We ran LDA on the (001) orthorhombic Pt1 V2 surface [Fmmm, no. 69] (5.9 Å film) and found that its density of states N(E) averaged over approximately EF ± 0.2 eV is 1.500 states/eV per atom.
We ran r²SCAN+rVV10 on the (110) cubic Al2 Cu1 Ni1 surface [Fm-3m, no. 225] (8.2 Å film) and found that its density of states N(E) averaged over approximately EF ± 0.2 eV is 0.429 states/eV per atom.
We ran vdW-DF3-opt2 on the (10-11) AlB2-type ScB₂ surface [P6/mmm, no. 191] (12.8 Å film) and found that its density of states N(E) averaged over approximately EF ± 0.2 eV is 0.298 states/eV per atom.
When tetragonal Sc2 Zn1 [I4/mmm, no. 139] is calculated with HISS, the density of states N(E) averaged over approximately EF ± 0.2 eV is 0.768 states/eV per atom and the average band velocity magnitude at EF is 2.969 10⁵ m/s.
When the (110) tetragonal Cu1 Ti4 Zn1 surface [P4/mmm, no. 123] (4.1 Å film) is calculated with PBEsol, the density of states N(E) averaged over approximately EF ± 0.2 eV is 1.529 states/eV per atom.
We ran r2SCAN on a (100) thin film of As2 Cu2 Sr1 (about 11 Å thick (on the ordered crystal's own axes), with Ag for the outermost Cu) and found that its density of states N(E) averaged over approximately EF ± 0.2 eV is 0.314 states/eV per atom.
We ran HSE06 on the (101) tetragonal Pt1 Rh2 Sc3 surface [P4/mmm, no. 123] (9.1 Å film) and found that its density of states N(E) averaged over approximately EF ± 0.2 eV is 0.292 states/eV per atom.
When a (100) thin film of Ge1 S5 Sc5 (about 11 Å thick (on the ordered crystal's own axes)) is calculated with LDA, the density of states N(E) averaged over approximately EF ± 0.2 eV is 0.344 states/eV per atom.
We ran r²SCAN+SOC on the (0001) trigonal Br6 Cs2 Ta1 surface [P-3m1, no. 164] (18.8 Å film) and found that its density of states N(E) averaged over approximately EF ± 0.2 eV is 0.980 states/eV per atom.
We ran LDA on the (11-20) rhombohedral ordered Sn₀.₂₅Ge₀.₇₅ surface [R-3, no. 148] (10.3 Å film) and found that its density of states N(E) averaged over approximately EF ± 0.2 eV is 0.363 states/eV per atom.
We ran PBEsol+SOC on the (110) Heusler DyPd₂In surface (4.7 Å film) (remark: doubtful) and found that its density of states N(E) averaged over approximately EF ± 0.2 eV is 1.960 states/eV per atom.
We ran BEEF-vdW on the (100) monoclinic Cr1 Fe5 Ni6 surface [C2/m, no. 12] (12.1 Å film) (remark: doubtful) and found that its density of states N(E) averaged over approximately EF ± 0.2 eV is 0.903 states/eV per atom, its DOS spin polarization near EF is -37.42 % and its largest atomic spin magnetic moment is 2.724 μ_B.